First-principles data

Compound	Symmetry	Case	Method	Remark	Result
beta-N$_{4}$Si$_{3}$	P6$_{3}$/m	Si$_{\mathrm{N}}$–H$_{\mathrm{i}}$ complex, charge 0, C1 but nearly Cs symmetry, local vibrational mode: the highest of 2, mainly a stretch of Si-H	DFT-r2SCAN	-	fraction of the mode's kinetic energy localized on the defect's H atom 0.97; fractional contribution to the mode kinetic energy from a Si neighbour 1.48 Å away from the H of the defect 0.03; vibration angle of the defect's H atom with respect to the c-axis 90 deg
Si	-	C$_{\mathrm{i}}$–F$_{\mathrm{i}}$ complex, charge -1, Cs symmetry, local vibrational mode: the 2nd highest of 3 found about its light atoms	DFT-r2SCAN	further local modes may be missing	fraction of the mode's kinetic energy localized on the defect's C atom 0.76; fractional contribution to the mode kinetic energy from a Si neighbour 1.66 Å away from the F of the defect 0.18; fractional contribution to the mode kinetic energy from a Si neighbour 1.82 Å away from the C of the defect 0.04; angle between ⟨111⟩ and the displacement of the defect C atom 24 deg
diamond-cubic Ge	Fd-3m	N on Ge's site next to Si on Ge's site, at the measured lattice, charge 0, Cs symmetry, local vibrational mode: the 5th highest of 5	DFT-r2SCAN	-	fraction of the mode's kinetic energy localized on the defect's Si atom 0.54; fraction of the mode's kinetic energy localized on the defect's N atom 0.16; fractional contribution to the mode kinetic energy from a Ge neighbour 2.01 Å away from the N of the defect 0.09; fractional contribution to the mode kinetic energy from a Ge neighbour 2.00 Å away from the N of the defect 0.08; fraction of the mode's kinetic energy on a Ge atom 2.50 Å from the defect's Si atom (larger fraction of 2 such atoms) 0.04; lower of the kinetic energy distribution (KED) fractions for the 2 germanium atoms 2.50 Å from the defect's silicon 0.03
α-quartz O$_{2}$Si	-	As$_{\mathrm{Si}}$–H$_{\mathrm{i}}$ complex, charge 0, C1 symmetry, local vibrational mode: the highest of 4, mainly a stretch of O-H	DFT-r2SCAN	-	fraction of the mode's kinetic energy localized on the defect's H atom 0.94; mode kinetic energy fraction on O at 0.97 Å from the defect's H 0.06; vibration angle of the defect's H atom with respect to the c-axis 38 deg